DFT results

According to r²SCAN+rVV10, the reaction C2H5* + H* → C2H6(g) (recombinative desorption) at two bonded surface atoms (In-C2H5 and P-H) on otherwise clean InP(111)A-2×2 (1.80 nm² slab cell) has a C-H distance at the transition state (a bond that the reaction forms) of 1.66 Å, a In-C distance at the transition state (a bond that the reaction breaks) of 2.38 Å, a P-H distance at the transition state (a bond that the reaction breaks) of 1.65 Å and a lower bound on the transition state's imaginary frequency of 1089 cm-1. According to r²SCAN+rVV10, the reaction In(CH3)2* + H* → InCH3* + CH4(g) (elimination from an adsorbed fragment; the group's CH3 leaves with the other site's H) at two bonded surface atoms (Ga-H and N-In(CH3)2) on otherwise bare GaN(10-10) (1.32 nm² slab cell) (remark: the surface rearranged as it relaxed) has a C-H distance at the transition state (a bond that the reaction forms) of 1.35 Å, a In-C distance at the transition state (a bond that the reaction breaks) of 2.46 Å, a Ga-H distance at the transition state (a bond that the reaction breaks) of 1.96 Å and a lower bound on the transition state's imaginary frequency of 1131 cm-1. At the r²SCAN+rVV10 level, the reaction CH3* + H* → CH4(g) (recombinative desorption) at an adatom and the nearest rest atom (Ge-CH3 and Sn-H) on Ge(111)-2×2 adatom surface, otherwise clean (1.66 nm² slab cell) shows a C-H distance at the transition state (a bond that the reaction forms) of 1.64 Å, a Ge-C distance at the transition state (a bond that the reaction breaks) of 2.43 Å, a Sn-H distance at the transition state (a bond that the reaction breaks) of 1.92 Å and a lower bound on the transition state's imaginary frequency of 1179 cm-1.